DFT results

GeSi5 (C2/m), +3.6% biaxial strain in the (100) plane, other dimensions held | GGA-PBE | calculated lowest direct bandgap 0.317 eV